First-principles data

Ba2RuTiO6 [P4/mmm] was studied in HSE06 hybrid DFT (remark: doubtful), where its maximum local spin moment equals 1.109 Bohr magnetons.
Within DFT (PBE), TaMoIn6 [P4/mmm] (+1% biaxial strain in the (100) plane) is found to have a maximum local spin moment of 0.968 Bohr magnetons, an energy relative to the unstrained structure of 1.815 meV per atom and an average in-plane normal stress (+ tensile, − compressive) of 1.331 GPa.
Within PBE+U, Eu5MgSb3 [P63/mcm] is found to have a maximum local spin moment of 6.820 Bohr magnetons.
Measurements on unstrained TlMnF3 (cubic perovskite, Pm-3m) find an ordered moment of 4.9 μB (for Mn, 4.2 K, neutron diffraction). Within r2SCAN meta-GGA, TlMnF3 [Pm-3m] (+0.75% uniaxial strain along [001]) is found to have a maximum local spin moment of 4.578 Bohr magnetons, an energy relative to the unstrained structure of 0.180 meV per atom and a longitudinal stress in uniaxial tension (+) or compression (−) of 0.678 GPa.
Within DFT (PBE), CdNiV [Amm2] is found to have a maximum local spin moment of 2.020 Bohr magnetons.
MoVSSe3 [P3m1] was studied in HSE06 hybrid DFT, where its maximum local spin moment equals 1.254 Bohr magnetons.
Within revPBE, YGdN2 [P-6m2] is found to have a maximum local spin moment of 6.894 Bohr magnetons.
Within r2SCAN meta-GGA, Cr2HgO5 [Cmcm] is found to have a maximum local spin moment of 1.930 Bohr magnetons.